{"compound": "fluorinated monoclinic HfO2(-111) surface (18.3 F/nm²)", "system": "C atom (bonded to 3 H and N; C-N 1.45 Å; one of 2 alike) of intact adsorbed Hf(NEtMe)4, adsorbed at a surface density of 0.76 × 10¹⁴ per cm²", "method": "r2SCAN+rVV10", "remark": "the surface is metastable, as it has a lower form; a bond of the surface opens", "shortest bond length C-H [Å]": 1.09, "longest bond length C-H [Å]": 1.10, "height above the adsorbate-free surface's top heavy atom [Å]": 5.4}
{"compound": "hydroxyl-terminated α-Al2O3(0001) at a bridging OH coverage of 15.3 nm⁻²", "system": "C atom (in C7H11NZr; bonded to 3 H and N; one of 2 alike) of the adsorbed product of the step O-H* + O-Zr(C5H5)(NMe2)2* → (O)2Zr(C5H5)(NMe2)* + HNMe2 (earlier: ZrCp(NMe2)3 binds at O-H and loses NMe2 as HNMe2), adsorbed at a surface density of 0.73 × 10¹⁴ per cm²", "method": "r2SCAN+rVV10", "remark": "the product may have lower forms", "shortest bond length C-H [Å]": 1.09, "longest bond length C-H [Å]": 1.10, "bond length C-N [Å]": 1.45, "height above the adsorbate-free surface's top heavy atom [Å]": 2.9}